Calculated properties

crystal	space group	functional	result
C22H16CoN14S2	#2	r2SCAN+rVV10	mean Bader basin volume (Co) 9.2 Å³; mean Bader basin volume (C) 9.5 Å³; mean Bader basin volume (N) 13.7 Å³; mean Bader basin volume (H) 5.5 Å³; mean Bader basin volume (S) 31.1 Å³
RaGa2Br8 (radium gallium bromide)	#12	r2SCAN+rVV10	mean Bader basin volume (Ra) 33.7 Å³; mean Bader basin volume (Ga) 12.4 Å³; mean Bader basin volume (Br) 38.9 Å³
AgSnTeSe	R-3m	r2SCAN+rVV10	mean Bader basin volume (Ag) 19.8 Å³; mean Bader basin volume (Sn) 22.3 Å³; mean Bader basin volume (Te) 39.4 Å³; mean Bader basin volume (Se) 25.6 Å³
intermetallic Sc3NiRh2Ga3	#189	r2SCAN	mean Bader basin volume (Sc) 10.6 Å³; mean Bader basin volume (Ni) 15.9 Å³; mean Bader basin volume (Rh) 23.2 Å³; mean Bader basin volume (Ga) 17.1 Å³
La3Te4Br	#62	r2SCAN+rVV10	mean Bader basin volume (La) 22.9 Å³; mean Bader basin volume (Te) 40.4 Å³; mean Bader basin volume (Br) 28.5 Å³
LaYTeS	#160	r2SCAN+rVV10	mean Bader basin volume (La) 23.3 Å³; mean Bader basin volume (Y) 17.6 Å³; mean Bader basin volume (Te) 39.1 Å³; mean Bader basin volume (S) 28.1 Å³
intermetallic Cr2Co3Ni3	#47	r2SCAN	mean Bader basin volume (Cr) 9.8 Å³; mean Bader basin volume (Co) 11.4 Å³; mean Bader basin volume (Ni) 11.6 Å³
intermetallic ZrCu4Zn5	#123	r2SCAN	mean Bader basin volume (Zr) 16.2 Å³; mean Bader basin volume (Cu) 12.9 Å³; mean Bader basin volume (Zn) 13.6 Å³
Cs2Rb3AuP2 (cesium rubidium gold phosphide)	#194	r2SCAN+rVV10	mean Bader basin volume (Cs) 41.8 Å³; mean Bader basin volume (Rb) 30.1 Å³; mean Bader basin volume (Au) 34.8 Å³; mean Bader basin volume (P) 42.4 Å³
Cu6TaO8 (copper tantalum oxide)	#22	r2SCAN+U	mean Bader basin volume (Cu) 14.0 Å³; mean Bader basin volume (Ta) 8.9 Å³; mean Bader basin volume (O) 11.6 Å³
NbNiRhIn	F-43m	r2SCAN	mean Bader basin volume (Nb) 14.0 Å³; mean Bader basin volume (Ni) 13.7 Å³; mean Bader basin volume (Rh) 18.5 Å³; mean Bader basin volume (In) 15.8 Å³
SrNiPdSi2 (strontium nickel palladium silicide)	#119	r2SCAN	mean Bader basin volume (Sr) 17.0 Å³; mean Bader basin volume (Ni) 15.2 Å³; mean Bader basin volume (Pd) 20.2 Å³; mean Bader basin volume (Si) 17.7 Å³
intermetallic La3CuGa	#11	r2SCAN	mean Bader basin volume (La) 28.9 Å³; mean Bader basin volume (Cu) 25.0 Å³; mean Bader basin volume (Ga) 29.2 Å³
intermetallic Hf4Mn2In5	#10	r2SCAN	mean Bader basin volume (Hf) 16.8 Å³; mean Bader basin volume (Mn) 17.2 Å³; mean Bader basin volume (In) 25.0 Å³
C10H8AuCl2N3O3	#15	r2SCAN+rVV10	mean Bader basin volume (Au) 18.6 Å³; mean Bader basin volume (C) 9.9 Å³; mean Bader basin volume (O) 15.7 Å³; mean Bader basin volume (N) 9.1 Å³; mean Bader basin volume (H) 5.3 Å³; mean Bader basin volume (Cl) 30.0 Å³
FrCr5Se8	C2/m	r2SCAN	mean Bader basin volume (Fr) 37.3 Å³; mean Bader basin volume (Cr) 10.8 Å³; mean Bader basin volume (Se) 28.2 Å³
BaMgRuGa2	P4/mmm	r2SCAN	mean Bader basin volume (Ba) 28.7 Å³; mean Bader basin volume (Mg) 9.7 Å³; mean Bader basin volume (Ru) 33.0 Å³; mean Bader basin volume (Ga) 23.8 Å³
Mg2SiTe4	#62	r2SCAN+rVV10	mean Bader basin volume (Mg) 6.7 Å³; mean Bader basin volume (Si) 16.2 Å³; mean Bader basin volume (Te) 44.6 Å³
intermetallic CaLaPdSn2	#12	r2SCAN	mean Bader basin volume (Ca) 15.9 Å³; mean Bader basin volume (La) 24.1 Å³; mean Bader basin volume (Pd) 26.0 Å³; mean Bader basin volume (Sn) 34.2 Å³
MgZnMn4S8 (magnesium zinc manganese sulfide)	#119	r2SCAN	mean Bader basin volume (Mg) 6.2 Å³; mean Bader basin volume (Zn) 13.8 Å³; mean Bader basin volume (Mn) 10.0 Å³; mean Bader basin volume (S) 25.4 Å³
IrPS	P21/c	r2SCAN	mean Bader basin volume (Ir) 16.6 Å³; mean Bader basin volume (P) 13.7 Å³; mean Bader basin volume (S) 16.7 Å³
C15H11Br2N3Zn	C2/c	r2SCAN+rVV10	mean Bader basin volume (Zn) 11.5 Å³; mean Bader basin volume (C) 10.0 Å³; mean Bader basin volume (N) 13.1 Å³; mean Bader basin volume (H) 6.1 Å³; mean Bader basin volume (Br) 41.6 Å³
intermetallic LaPd4Ga2Al	#166	r2SCAN	mean Bader basin volume (La) 22.5 Å³; mean Bader basin volume (Pd) 20.9 Å³; mean Bader basin volume (Ga) 14.7 Å³; mean Bader basin volume (Al) 6.1 Å³
La12SnGe4S28	P1	r2SCAN	mean Bader basin volume (La) 20.9 Å³; mean Bader basin volume (Sn) 14.6 Å³; mean Bader basin volume (Ge) 12.1 Å³; mean Bader basin volume (S) 28.0 Å³